Compound & Space group & System & Theory & Remark & Quadrupole coupling eQVzz/h of ⁶⁹Ga [MHz] & Net spin on the atom (in its Voronoi cell) [electrons] \\
\hline
β-Ga2O3 & C2/m & S on O's site next to S on O's site, charge +1, spin 1/2, on the O site with 3 Ga at a mean 1.91 Å and the O site with 3 Ga at a mean 1.91 Å, about Ci symmetry, nucleus: Ga with 3 O at 1.81 to 1.83 Å and 1 S at 2.22 Å, 2.22 Å from the atom with the most spin, mean of 2 alike & PBEsol on HSE06 geometries & this charge is never the stable one & 23.5 & 0.000 \\
wurtzite GaN & - & K substitutional on Ga (K_Ga), charge 0, spin 1, about Cs symmetry, nucleus: Ga with 4 N at 1.92 to 1.94 Å, 1.94 Å from the atom with the most spin, mean of 2 alike & PBEsol on HSE06 geometries & - & 11.5 & -0.003 \\